Pt atom inserted into amorphous W2N, initial guess: largest voids, structure relaxed, mean across sites by PBEsol on r2SCAN geometries (remark: the same calculation in r2SCAN missed its lab check; a learned potential made the glass; some hops end in hardly any well; single hops understate the barrier to diffusion) -> barrier of the easiest single hop 2.24 eV, solution energy at the easiest hop's saddle (against bulk Pt) 2.13 eV
Y,Nb-codoped polar orthorhombic HfO2 (Pca2₁) with 6.25% Y and 6.25% Nb on the cation sites, (001) film, -2% epitaxial strain, one Hf28Y2Nb2O64 SQS supercell by PBEsol (remark: not checked against measurements) -> mean static permittivity (at fixed strain) 21.8, static permittivity normal to the film (at fixed strain) 22.5, mean optical permittivity 5.25, static permittivity along the long axis a (at fixed strain) 19.5, static permittivity along b (at fixed strain) 23.5, static permittivity along the polar axis c (at fixed strain) 22.5
isolated neutral Kr–Os atom pair, spin-polarized (unrestricted), lowest state found by scalar-relativistic r2SCAN -> expectation value of S² (2.4 Å apart) 6.01, expectation value of S² (2.6 Å apart) 6.01, expectation value of S² (2.8 Å apart) 6.01, expectation value of S² (3 Å apart) 6.01, expectation value of S² (3.25 Å apart) 6.02
reaction Co(CH2CHCH2)(CO)3(g) + Si2H6(g) → Co(SiH3)(CO)3(g) + SiH3CH2CHCH2(g) by ωB97X-D3(BJ) -> reaction entropy at 298 K and 1 bar 47.1 J/(mol K), zero-point contribution to the reaction enthalpy -1.6 kJ/mol
OH-terminated m-HfO2(-111) (terminal OH: 2.3 nm⁻², bridging OH: 2.3 nm⁻²), C atom (in C3H8HfN; bonded to 2 H, N and C) of the adsorbed product of the step O-H* + (O)2Hf(NEtMe)2* → (O)3Hf(NEtMe)* + HNEtMe (earlier: Hf(NEtMe)4 binds at O-H and loses NEtMe as HNEtMe, then the grafted group loses NEtMe as HNEtMe to another O-H), coverage 0.76 × 10¹⁴ cm⁻² by HSE06 ΔSCF on r2SCAN+rVV10 geometries (remark: its lab check passed, but had no case like this; the product may have lower forms) -> core-level C 1s binding energy (from the vacuum level of the adsorbate-free surface, calibrated to one measured line) 290.90 eV
hydroxylated m-ZrO2(-111) surface (4.5 bridging OH/nm²), reaction [C4H9S]* + Ru(EtCp)2 → EtCp* + [C4H9S]Ru(EtCp)* (Ru(EtCp)2 = bis(ethylcyclopentadienyl)ruthenium) at a full inhibitor layer of butanethiol (bound by BuSH + OH* → C4H9S* + H2O; 3.0 per nm²), less one molecule per cell,, 1.33 nm² supercell, gas pressure 10 Pa by transition-state theory on ωB97M-V//r2SCAN+rVV10 (remark: not checked against measurements; from a constrained structure, not a true saddle; with estimated vibrations) -> log10 of the rate constant of the reaction from the adsorbed state in s⁻¹ (250 °C) -9.9
gaseous InCl2⁻, singlet, anion of: indium dichloride by ωB97X-D3(BJ) -> Hirshfeld charge on the In atom 0.02 e, Hirshfeld charge on each Cl atom -0.51 e
near-interface regular Al–O bond, a-Al2O3 on a-InGaZnO4, 0.1 Å into the amorphous InGaZnO4 from interface 1, total charge 0, reaction: Al-O + H2 → Al-H + H-O by r2SCAN+rVV10 (remark: one path at one site in one model; the bonds that change differ from those named; not checked against measurements) -> energy of the initial state relative to the neutral site alone and H2 in the gas 0.36 eV, energy of the final state relative to the neutral site alone and H2 in the gas 2.03 eV
amorphous Ga-Zn-O (Ga:Zn = 1:2) by HISS (remark: a learned potential made the glass; larger cells give narrower gaps) -> calculated gap with tail states 3.67 eV
monolayer MoSe2 by r2SCAN+rVV10 (remark: a thin slab's edges, which may be those of its other face) -> valence band maximum relative to the vacuum level -5.58 eV, conduction band minimum relative to the vacuum level -4.01 eV
am-InGaZnO4 with a surface OH concentration of 6.9 per nm², C atom (bonded to 3 H and Si; one of 2 alike) of intact adsorbed SiMe2(NMe2)2, coverage 0.86 × 10¹⁴ cm⁻² by r2SCAN ΔSCF on r2SCAN+rVV10 geometries (remark: its lab check passed, but had no case like this; one small patch, and a learned potential made the glass; the surface is metastable, as it has a lower form; a bond of the surface opens) -> core-level C 1s binding energy (from the vacuum level of the adsorbate-free surface, calibrated to one measured line) 289.09 eV
surface-hydroxylated α-Al2O3(0001) with bridge-bonded OH at an areal density of 15.3 nm⁻², band of the bend of OH bonded to two Al (mixed with the bend of OH bonded to two Al and Mo; the 2nd highest in wavenumber of 4 such; 2 modes per cell) at the reacting site after the step O-H* + MoOCl4 → O-MoOCl3* + HCl, computational cell 1.4 nm² in area by PBEsol (remark: not checked against measurements; the product may have lower forms; rough, from few k-points) -> infrared intensity (per cell, summed over both in-plane directions) 260 km/mol
metal–ligand bond cleavage on Ru(10-15) (Ru(cyclo[C(CH2CH2)CHCHCHCHCH])(chd)* → Ru(chd)* + cyclo[C(CH2CH2)CHCHCHCHCH]*), chd: 1,3-cyclohexadiene by harmonic transition-state theory on r2SCAN+rVV10//rev-vdW-DF2 (remark: the same calculation in rev-vdW-DF2 missed its lab check on barriers; no saddle, and the path may rise further) -> log10 of the backward rate constant in s⁻¹ (300 °C, per site at unit coverages) 2.9
amorphous Ga-Zn-O with Ga:Zn = 1:1, O atom (bonded to 2 Ga and 1 Zn; 2.57 Å from the defect) at an O vacancy (charge 0; the missing O was bonded to 2 Ga and 2 Zn; nearest metals Zn at 1.7 Å, Ga at 1.8 Å, Ga at 1.8 Å, Zn at 2.6 Å and Zn at 3.1 Å) by r2SCAN (remark: not checked against measurements; a learned potential made the glass; with the core hole its sign may differ) -> initial-state O 1s binding-energy shift (relative to its element's mean in the defect-free film) -0.02 eV, initial-state O 1s binding-energy shift (relative to the same atom without the defect) 0.04 eV
anatase TiO2 (101) (bulk I41/amd, free-standing slab, 6 cation layers), clean surface by PBEsol on r2SCAN+rVV10 geometries (remark: not checked against measurements; these methods wrongly put other TiO2 phases below rutile) -> energy relative to the bulk rutile (P42/mnm) phase 57.0 meV per cation, energy of the crystal that it was cut from relative to the bulk rutile (P42/mnm) phase -63.4 meV per cation
initially bare AlN(10-10) after substitution of 3.2 N per nm², each by 3 F, periodic surface cell, 0.93 nm² in area by RPBE//r2SCAN+rVV10 -> shift of the vacuum level from the unmodified surface (against the potential deep in the slab) 3.47 eV
gaseous WCl4, name: tungsten tetrachloride by r2SCAN-D4//ωB97X-D3(BJ) (remark: not checked against measurements) -> vertical ionization energy 8.20 eV, adiabatic ionization energy 7.96 eV, vertical electron affinity 1.40 eV, adiabatic electron affinity 1.97 eV, anion vertical detachment energy 2.60 eV
nickel monosilicide in Pnma, no. 62, N at an interstitial site, N absorbed from N2 gas into its preferred site, coordinated to 2 Si and 3 Ni by r2SCAN+rVV10 on rescaled r2SCAN geometries (remark: not checked against measurements) -> solution energy (without zero-point energy) 1.76 eV, solution energy (with zero-point energy from r2SCAN) 1.80 eV
amorphous indium gallium zinc oxide with an atomic ratio of In:Ga:Zn = 2:1:1, In atom (bonded to 6 O; to 5 O without the defect; 2.89 Å from the defect) at interstitial H (charge -1; as H on metal; nearest metals In at 1.9 Å, In at 1.9 Å, In at 2.9 Å, Zn at 3.3 Å and Ga at 3.4 Å) by LAK on r2SCAN geometries (remark: such values missed their lab check, which had only other elements; a learned potential made the glass; usually not the lowest form at this charge) -> quadrupole coupling C_Q of ¹¹⁵In 265 MHz
(CH3)3CN adlayer on Si-terminated NbSi2(10-12), slab area 2.05 × 10⁻¹⁴ cm² per cell by optB88-vdW//rev-vdW-DF2 (remark: not checked against measurements) -> mean formation energy per adsorbate (0.5 per nm², against CH4(g), NH3(g) and H2(g)) 1.41 eV, mean formation energy per adsorbate (1.0 per nm², against CH4(g), NH3(g) and H2(g)) 1.43 eV, mean formation energy per adsorbate (1.5 per nm², against CH4(g), NH3(g) and H2(g)) 1.43 eV, mean formation energy per adsorbate (2.0 per nm², against CH4(g), NH3(g) and H2(g)) 1.46 eV, mean formation energy per adsorbate (2.4 per nm², against CH4(g), NH3(g) and H2(g)) 1.51 eV, mean formation energy per adsorbate (2.9 per nm², against CH4(g), NH3(g) and H2(g)) 1.60 eV
aniline adsorbed on fluorinated bixbyite In2O3(111), with 3.4 bridging F per nm², coverage 0.56 per nm², intact by r2SCAN+rVV10 -> deformation energy of the surface 0.21 eV, deformation energy of the adsorbate 0.03 eV, interaction energy of the deformed adsorbate and surface -2.28 eV, nonlocal dispersion term of the adsorption energy -0.55 eV
Si(100)-(2×1) with the dangling bond of every dimer atom saturated by one H, surface Si atom (bonded to 3 Si, and to Hf of the adsorbate; 0.2 Å above the adsorbate-free surface's top heavy atom) beside the adsorbed product of the step Si-H* + Hf(MeCp)2Me(OMe) → Si-Hf(MeCp)2(OMe)* + CH4, coverage 0.85 × 10¹⁴ cm⁻² by r2SCAN on r2SCAN+rVV10 geometries (remark: the product may have lower forms) -> Bader charge of Si (ground state) -0.04 e, Bader charge of Si (with the core hole, counting its charge) -1.25 e
a-SiCN:H with 39 at.% H (modeled as Si36N22C28H54), reaction Si-C + CH3OH → Si-OCH3 + H-C of one molecule with one Si-C bond, for one 1.92 Å Si–C bond selected for low transition-state energy, attacked Si coordinated by 2 N and 2 C, leaving C by 1 H and 3 Si, at 93°, 102° and 146° to the breaking bond by r2SCAN+rVV10 (remark: this method missed its lab check on reaction energies; the glass is a bond-switching model) -> free energy of reaction (each gas at 1 bar, 25 °C) -0.49 eV, free energy of reaction (each gas at 1 bar, 400 °C) 0.18 eV, free energy of reaction (each gas at 1 bar, 900 °C) 1.04 eV
amorphous In-Zn-O with In:Zn = 1:3, O atom (bonded to 1 In and 3 Zn; 3.42 Å from the defect) at an O vacancy (charge +2; the missing O was bonded to 1 In and 3 Zn; nearest metals Zn at 1.7 Å, In at 2.0 Å, Zn at 2.6 Å, Zn at 3.1 Å and Zn at 3.2 Å) by r2SCAN (remark: not checked against measurements; a learned potential made the glass; without the cell's charged background, about 0.2 eV higher per unit of positive charge; with the core hole its sign may differ) -> initial-state O 1s binding-energy shift (relative to its element's mean in the defect-free film) 0.36 eV, initial-state O 1s binding-energy shift (relative to the same atom without the defect) 0.06 eV
a-SiOCN containing 11 at.% H (Si40O40N18C10H14 cell), one Cl2 molecule, lowest-energy site in one cell, centered 3.25 Å from the nearest atom of the pristine glass, shortest contact Cl–H 2.90 Å by PBE0-D3(BJ) on r2SCAN+rVV10 geometries (remark: not checked against measurements; the glass is a bond-switching model; for the intact gas, which may also react with the glass) -> solution energy (from the free gas, negative if bound) -0.58 eV
Cu adatom on free-standing O-doped 1H-WS2 monolayer (one upper-face S replaced by O), transition-state structure for through-plane migration across the sheet by r2SCAN+rVV10 -> deformation energy of the sheet 7.08 eV
wurtzite GaN in P63mc, Fe on Ga's site next to a vacancy of N, charge 0, spin 2, about Cs symmetry, nucleus: Ga with 4 N at 1.95 Å, 3.22 Å from the atom with the most spin by DD-PBE0 on HSE06 geometries -> quadrupole coupling eQVzz/h of ⁶⁹Ga -3.37 MHz, net spin on the atom (in its Voronoi cell) 0.008 electrons
Y-Ni-Ga compound YNi3Ga2 in P6/mmm, no. 191, at the r2SCAN equilibrium geometry by LAK + Boltzmann transport with a constant mean free path (remark: not checked against measurements) -> transverse orbital magnetoresistance Δρ/ρ (averaged over three axes, with field times mean free path at 100 T nm) 3.0 %, transverse orbital magnetoresistance Δρ/ρ (averaged over three axes, with field times mean free path at 1000 T nm) 86 %, longitudinal orbital magnetoresistance Δρ/ρ (averaged over three axes, with field times mean free path at 100 T nm) 1.5 %, longitudinal orbital magnetoresistance Δρ/ρ (averaged over three axes, with field times mean free path at 1000 T nm) 31 %
Hf adatom on free-standing monolayer h-BN by HSE06 (remark: not checked against measurements) -> formation energy when neutral (from hcp Hf) 5.79 eV
clean NiAl(110) slab, Ti atom (bonded to 4 F, and to Ni of the surface) of intact adsorbed TiF4, coverage 1.08 × 10¹⁴ cm⁻² by r2SCAN ΔSCF on r2SCAN+rVV10 geometries (remark: not checked against measurements; less sure for a transition metal in a compound) -> core-level Ti 2p3/2 binding-energy shift (relative to Ti bonded to 4 F in gaseous TiF4, after adding the adsorbate-free surface's work function) -6.76 eV, initial-state part of the Ti 2p3/2 shift (relative to Ti bonded to 4 F in gaseous TiF4, after adding the adsorbate-free surface's work function) -1.14 eV, final-state (screening) part of the Ti 2p3/2 shift (relative to Ti bonded to 4 F in gaseous TiF4, after adding the adsorbate-free surface's work function) -5.62 eV
dehydrated amorphous SiO2 with strained, exposed Si sites and 1.4 free OH/nm², O atom (bonded to H and C; accepting an H bond from O, donating an H bond to O) of intact adsorbed tBuCOOH, coverage 0.69 × 10¹⁴ cm⁻² by PBEsol ΔSCF on r2SCAN+rVV10 geometries (remark: not checked against measurements; one small patch, and a learned potential made the glass; the surface is metastable, as it has a lower form; at best metastable, as a reacted form is lower) -> core-level O 1s binding-energy shift (relative to O bonded to H and C in gaseous tBuCOOH) 0.07 eV
gas-phase dissociation InMe(PH3) → InMe + PH3 by PBE0-D3(BJ)//ωB97X-D3(BJ) (remark: not checked against measurements) -> bond dissociation energy at 0 K 0.17 eV